Calculated properties

Si₂S₃ [No. 166], on the lattice of Ge2S3 / SCAN+rVV10 / calculated VBM–CBM gap 0.00 eV